Calculated properties

We ran r2SCAN meta-GGA on TlNdAg₂S₃ (space group Pnma, orthorhombic) and found that its thallium 6s occupation number per atom is 1.9, its normalized first moment of the occupied Tl 6s projected density of states about the VBM is -4.61 eV, its thallium 6p occupation number per atom is 1.0, its silver 4d occupation number per atom is 9.8, its normalized first moment of the occupied Ag 4d projected density of states about the VBM is -3.55 eV and its neodymium 5d occupation number per atom is 1.8.
When HgBrCl (space group P2₁/m, monoclinic) is calculated with r²SCAN+rVV10, the mercury 5d occupation number per atom is 9.9, the normalized first moment of the occupied Hg 5d projected density of states about the VBM is -5.57 eV, the bromine 4p occupation number per atom is 5.5, the normalized first moment of the occupied Br 4p projected density of states about the VBM is -1.53 eV, the chlorine 3p occupation number per atom is 5.6 and the normalized first moment of the occupied Cl 3p projected density of states about the VBM is -1.94 eV.
When LaPd₃Ge₂ (space group P6₃/mmc, hexagonal) is calculated with r2SCAN meta-GGA, the germanium 4s occupation number per atom is 1.4, the centre of gravity of the occupied Ge 4s states with respect to the Fermi energy is -8.88 eV, the germanium 4p occupation number per atom is 2.8 and the centre of gravity of the occupied Ge 4p states with respect to the Fermi energy is -3.20 eV.
When spinel MnCr₂S₄ is calculated with r2SCAN meta-GGA, the manganese 3d occupation number per atom is 5.3, the normalized first moment of the occupied Mn 3d projected density of states about the VBM is -2.58 eV, the chromium 3d occupation number per atom is 4.7, the normalized first moment of the occupied Cr 3d projected density of states about the VBM is -2.01 eV, the sulfur 3p occupation number per atom is 4.8 and the normalized first moment of the occupied S 3p projected density of states about the VBM is -2.94 eV.
We ran r²SCAN+rVV10 on C₂₁H₁₆Cl₂O (space group C2/c, monoclinic) and found that its chlorine 3p occupation number per atom is 5.1 and its normalized first moment of the occupied Cl 3p projected density of states about the VBM is -3.70 eV.
We ran r2SCAN meta-GGA on Mn2Au3 (space group C2/m) and found that its manganese 3d occupation number per atom is 5.5, its centre of gravity of the occupied Mn 3d states with respect to the Fermi energy is -3.50 eV, its gold 5d occupation number per atom is 9.7 and its centre of gravity of the occupied Au 5d states with respect to the Fermi energy is -4.96 eV.
We ran r2SCAN meta-GGA on Ni₂₀Zn₃P₆ (space group Fm3̄m, cubic) and found that its nickel 3d occupation number per atom is 8.9, its centre of gravity of the occupied Ni 3d states with respect to the Fermi energy is -2.24 eV, its zinc 3d occupation number per atom is 10, its centre of gravity of the occupied Zn 3d states with respect to the Fermi energy is -7.30 eV, its phosphorus 3p occupation number per atom is 3.8 and its centre of gravity of the occupied P 3p states with respect to the Fermi energy is -6.26 eV.
We ran r2SCAN meta-GGA on RbCa2Nb3O10 (space group P4/mmm) and found that its rubidium 4p occupation number per atom is 6.0, its normalized first moment of the occupied Rb 4p projected density of states about the VBM is -9.24 eV, its niobium 4d occupation number per atom is 2.6, its normalized first moment of the occupied Nb 4d projected density of states about the VBM is -3.83 eV, its oxygen 2p occupation number per atom is 5.0 and its normalized first moment of the occupied O 2p projected density of states about the VBM is -2.35 eV.
When Nb₅VRu₆ (space group Immm, orthorhombic) is calculated with r2SCAN meta-GGA, the niobium 4d occupation number per atom is 4.1, the centre of gravity of the occupied Nb 4d states with respect to the Fermi energy is -2.77 eV, the vanadium 3d occupation number per atom is 3.7, the centre of gravity of the occupied V 3d states with respect to the Fermi energy is -2.69 eV, the ruthenium 4d occupation number per atom is 7.3 and the centre of gravity of the occupied Ru 4d states with respect to the Fermi energy is -2.87 eV.
We ran r2SCAN meta-GGA on La₄Rh₃Zn (space group Pmm2, orthorhombic) and found that its lanthanum 5d occupation number per atom is 2.2, its centre of gravity of the occupied La 5d states with respect to the Fermi energy is -2.03 eV, its lanthanum 4f occupation number per atom is 0.2, its centre of gravity of the occupied La 4f states with respect to the Fermi energy is -1.76 eV, its rhodium 4d occupation number per atom is 8.4 and its centre of gravity of the occupied Rh 4d states with respect to the Fermi energy is -2.26 eV.
When C₂H₅N₅ (space group P2₁/c, monoclinic) is calculated with r²SCAN+rVV10, the carbon 2p occupation number per atom is 2.3, the normalized first moment of the occupied C 2p projected density of states about the VBM is -6.20 eV, the hydrogen 1s occupation number per atom is 0.5, the normalized first moment of the occupied H 1s projected density of states about the VBM is -7.61 eV, the nitrogen 2p occupation number per atom is 3.7 and the normalized first moment of the occupied N 2p projected density of states about the VBM is -5.04 eV.
When Ta2NbFe8Al (space group P3m1) is calculated with r2SCAN meta-GGA, the tantalum 5d occupation number per atom is 4.1, the centre of gravity of the occupied Ta 5d states with respect to the Fermi energy is -2.65 eV, the niobium 4d occupation number per atom is 4.4, the centre of gravity of the occupied Nb 4d states with respect to the Fermi energy is -2.56 eV, the iron 3d occupation number per atom is 6.8 and the centre of gravity of the occupied Fe 3d states with respect to the Fermi energy is -2.61 eV.
We ran r²SCAN+rVV10 on SiSeS (space group P21/c) and found that its silicon 3p occupation number per atom is 2.2, its selenium 4p occupation number per atom is 4.4, its normalized first moment of the occupied Se 4p projected density of states about the VBM is -2.00 eV, its sulfur 3p occupation number per atom is 4.5 and its normalized first moment of the occupied S 3p projected density of states about the VBM is -2.56 eV.
When ZrRhAg₂ (space group I4/mmm, tetragonal) is calculated with r2SCAN meta-GGA, the zirconium 4d occupation number per atom is 3.0, the centre of gravity of the occupied Zr 4d states with respect to the Fermi energy is -3.07 eV, the rhodium 4d occupation number per atom is 8.5, the centre of gravity of the occupied Rh 4d states with respect to the Fermi energy is -2.74 eV, the silver 4d occupation number per atom is 9.7 and the centre of gravity of the occupied Ag 4d states with respect to the Fermi energy is -5.55 eV.
We ran r2SCAN meta-GGA on BaAu₅Ga₃ (space group Cmcm, orthorhombic) and found that its barium 5p occupation number per atom is 6.0, its centre of gravity of the occupied Ba 5p states with respect to the Fermi energy is -13.85 eV, its gold 5d occupation number per atom is 9.6, its centre of gravity of the occupied Au 5d states with respect to the Fermi energy is -4.87 eV, its gallium 4s occupation number per atom is 1.5 and its centre of gravity of the occupied Ga 4s states with respect to the Fermi energy is -6.51 eV.
When LaCuZn₃ (space group Cmcm, orthorhombic) is calculated with r2SCAN meta-GGA, the lanthanum 5d occupation number per atom is 2.7, the centre of gravity of the occupied La 5d states with respect to the Fermi energy is -2.06 eV, the lanthanum 4f occupation number per atom is 0.2, the centre of gravity of the occupied La 4f states with respect to the Fermi energy is -1.47 eV, the copper 3d occupation number per atom is 9.8 and the centre of gravity of the occupied Cu 3d states with respect to the Fermi energy is -3.19 eV.
We ran r²SCAN+rVV10 on Ba₂GeN (space group Pnma, orthorhombic) and found that its barium 5p occupation number per atom is 6.0, its centre of gravity of the occupied Ba 5p states with respect to the Fermi energy is -13.43 eV, its germanium 4s occupation number per atom is 1.6, its centre of gravity of the occupied Ge 4s states with respect to the Fermi energy is -7.60 eV, its germanium 4p occupation number per atom is 3.1 and its centre of gravity of the occupied Ge 4p states with respect to the Fermi energy is -1.72 eV.
We ran r2SCAN meta-GGA on Ba2AuZn3Ge4 (space group P-4m2) and found that its barium 5p occupation number per atom is 6.0, its centre of gravity of the occupied Ba 5p states with respect to the Fermi energy is -13.41 eV, its gold 5d occupation number per atom is 9.7, its centre of gravity of the occupied Au 5d states with respect to the Fermi energy is -4.77 eV, its zinc 3d occupation number per atom is 10 and its centre of gravity of the occupied Zn 3d states with respect to the Fermi energy is -7.48 eV.
We ran r²SCAN+rVV10 on C₅H₁₁CuNO₇S (space group P2₁, monoclinic) and found that its carbon 2p occupation number per atom is 2.3, its normalized first moment of the occupied C 2p projected density of states about the VBM is -6.15 eV, its oxygen 2p occupation number per atom is 4.9, its normalized first moment of the occupied O 2p projected density of states about the VBM is -4.49 eV, its sulfur 3p occupation number per atom is 4.0 and its normalized first moment of the occupied S 3p projected density of states about the VBM is -2.35 eV.
When Ba4Bi3F17 (space group P1) is calculated with r2SCAN meta-GGA, the fluorine 2p occupation number per atom is 5.7 and the normalized first moment of the occupied F 2p projected density of states about the VBM is -2.34 eV.
When TlInBrCl (space group R3m, rhombohedral) is calculated with r²SCAN+rVV10, the bromine 4p occupation number per atom is 5.3, the normalized first moment of the occupied Br 4p projected density of states about the VBM is -2.78 eV, the chlorine 3p occupation number per atom is 5.4 and the normalized first moment of the occupied Cl 3p projected density of states about the VBM is -3.11 eV.
When CsNa₄Au₃F₁₂ (space group Im3̄, cubic) is calculated with r2SCAN meta-GGA, the cesium 5p occupation number per atom is 5.9, the centre of gravity of the occupied Cs 5p states with respect to the Fermi energy is -7.02 eV, the gold 5d occupation number per atom is 8.9, the centre of gravity of the occupied Au 5d states with respect to the Fermi energy is -3.62 eV, the fluorine 2p occupation number per atom is 5.6 and the centre of gravity of the occupied F 2p states with respect to the Fermi energy is -4.46 eV.
When Zr₆PdIn₂ (space group P6̄2m, hexagonal) is calculated with r2SCAN meta-GGA, the zirconium 4d occupation number per atom is 3.0, the centre of gravity of the occupied Zr 4d states with respect to the Fermi energy is -1.36 eV, the palladium 4d occupation number per atom is 9.1, the centre of gravity of the occupied Pd 4d states with respect to the Fermi energy is -4.23 eV, the indium 5s occupation number per atom is 1.2 and the centre of gravity of the occupied In 5s states with respect to the Fermi energy is -5.82 eV.
When Ag4Sn3Te8 (space group R-3m) is calculated with r²SCAN+rVV10, the silver 4d occupation number per atom is 9.8, the centre of gravity of the occupied Ag 4d states with respect to the Fermi energy is -4.47 eV, the tin 5s occupation number per atom is 1.5, the centre of gravity of the occupied Sn 5s states with respect to the Fermi energy is -7.69 eV, the tin 5p occupation number per atom is 2.2 and the tellurium 5s occupation number per atom is 1.8.